Computed values

crystal & symmetry & method & ρ(300 K) [micro-ohm cm] \\
\hline
LaZrN$_2$ & R$\bar{3}$m, #166 & DFT (r2SCAN) & 21.0 \\
LiHg$_3$ & P6$_3$/mmc, #194 & DFT (r2SCAN) & 29.5 \\
ScRh$_2$Al & Fm$\bar{3}$m, #225 & DFT (PBEsol) & 7.8 \\
NaAu$_4$Cd$_2$ & I4/mmm, #139 & DFT (PBEsol) & 8.3 \\
CaYSe$_2$ & P4/mmm, #123 & DFT (r2SCAN) & 25.0 \\
YCdSn & I4/mmm, #139 & DFT (r2SCAN) & 17.6 \\
LiNi$_3$Sn$_2$ & P6/mmm, #191 & DFT (PBEsol) & 11.8 \\
MgAg$_7$ & P$\bar{6}$m2, #187 & DFT (PBEsol) & 3.0 \\
VW & P4/nmm & DFT (r2SCAN) & 9.4 \\
ScMgCd2 & Fm-3m & DFT (r2SCAN) & 10.0 \\
LuScRh$_2$ & Fm$\bar{3}$m, #225 & DFT (r2SCAN) & 3.5 \\
Na2PtP & R3m & DFT (r2SCAN) & 30.9 \\
SrPd$_2$P$_2$ & I4/mmm, #139 & DFT (r2SCAN) & 23.6 \\
YbGaAl & P63mc & DFT (r2SCAN) & 17.8 \\
Hf$_2$Zn & I4/mmm, #139 & DFT (r2SCAN) & 30.9 \\
PtAg & P6$_3$/mmc, #194 & DFT (PBEsol) & 4.2 \\
Sc$_3$N$_2$S & P$\bar{3}$m1, #164 & DFT (r2SCAN) & 16.2 \\
MoCoP2 & P63/mmc & DFT (r2SCAN) & 27.2 \\
1T-NiTe2 & P-3m1 & DFT (PBEsol) & 18.4 \\
Ca$_3$RhPt$_2$Cd$_3$ & P$\bar{6}$2m, #189 & DFT (r2SCAN) & 16.4 \\
LaNiAl$_4$ & Cmcm, #63 & DFT (r2SCAN) & 24.4 \\
Hf$_2$Si & I4/mcm, #140 & DFT (PBEsol) & 22.3 \\
KTi2CO2 & P-3m1 & DFT (r2SCAN) & 34.6 \\
La$_2$Al$_2$Br & P6$_3$/mmc, #194 & DFT (r2SCAN) & 31.5 \\
Ti$_3$Ag$_3$O & P4/mmm, #123 & DFT (PBEsol) & 14.1 \\
AcNiSi3 & I4mm & DFT (r2SCAN) & 14.1 \\
Li$_2$PtAl & F$\bar{4}$3m, #216 & DFT (r2SCAN) & 7.2 \\
CaPtSi$_3$ & I4mm, #107 & DFT (PBEsol) & 22.1 \\
Lu$_2$InH$_2$ & I4/mmm, #139 & DFT (r2SCAN) & 20.5 \\
V2ZnC & P63/mmc & DFT (PBEsol) & 49.2 \\
rhombohedral IIrLa₂ & R3̄m, no. 166 & DFT (r2SCAN) & 77.5 \\
MgRh2Sn & Fm-3m & DFT (PBEsol) & 7.7 \\